First-principles data

Within SevenNet-0 (machine-learned potential), Nb2IrCu (P4/mmm) (remark: doubtful: it relaxed to a cell whose proportions differ from the given one's by over 8%; without LO-TO splitting) is found to have a highest phonon wavenumber at q = 0 (without LO–TO splitting) of 207 cm^-1.
Within LDA, Y2Mn2FeCoGe4 (C222) (remark: doubtful: the result may owe much to the strain of another method's geometry) is found to have a largest local spin magnetic moment μ_spin of 2.552 μB.
CdAl4As4S (R3m) was studied in r2SCAN, where its electron effective mass m* equals 0.34 m_0.
K2CdO2 (I4/mmm) was studied in r2SCAN, where its electron effective mass m* equals 0.74 m_0.
VWS2Te2 (P-6m2) was studied in PBEsol, where its total magnetic moment per atom equals 0.10 μB per atom.
Within LDA, zincblende MgSe (F-43m) is found to have a theoretical minimum vertical band gap of 2.393 eV. Measurements on it find a band gap of 4.05 eV (zinc blende, 300 K).
BaAs3 (C2/m) (+1.6% biaxial strain in (001), no Poisson relaxation) was studied in PET-OMAD-S (machine-learned potential) (remark: without LO-TO splitting), where its highest phonon wavenumber at q = 0 (without LO–TO splitting) equals 235 cm^-1.
Within rev-vdW-DF2, ordered LiIn0.5Ga0.5Se2 (I-4) (uniaxial strain ∥ [001]: +2%) is found to have a volume of 25.1 Å³/atom.
V2Ru3Ir3 (P-6m2) was studied in AM05 (remark: doubtful: it includes the strain energy of another functional's geometry), where its heat of formation equals -0.32 eV/atom.
Within HSE06, TaMoNiAl (F-43m) is found to have a K0 of 200 GPa.
TiTaS3Se (P3m1) was studied in rVV10, where its DOS near EF (about ±0.2 eV) equals 0.448 states/eV per atom, its arithmetic mean of the Voigt and Reuss shear moduli equals 26.99 GPa, its modulus of elasticity (Hill average) equals 67.24 GPa, its stiffness matrix element C11 equals 135.8 GPa, its stiffness matrix element C12 equals 32.97 GPa and its stiffness matrix element C13 equals 14.94 GPa.
Within PBEsol, Zr4RuCu (Cmmm) (+0.5% biaxial strain in the (100) plane) is found to have a volume of 18.7 Å³/atom.